Computed values

1. Hf4NiGe4(1 1 0) slab (C2/m), thickness t = 13.8 Å: r²SCAN work function 4.54 eV